DFT results

(0001)-oriented wurtzite GaN between shorted (111)-oriented palladium electrodes, 8 cation planes thick, fcc Pd strained to fit the film, abrupt single-domain model, at the interface that the polarization points away from by r2SCAN+rVV10 (remark: not checked against measurements) => interfacial N–Pd contact density (N in the film, Pd in the electrode) 11.4 per nm², shortest N(film)–Pd(electrode) distance 2.11 Å, ⟨d⟩ of N(film)–Pd(electrode) contacts 2.11 Å, interfacial Ga–Pd contact density (Ga in the film, Pd in the electrode) 26.6 per nm², shortest Ga(film)–Pd(electrode) distance 2.70 Å, ⟨d⟩ of Ga(film)–Pd(electrode) contacts 3.00 Å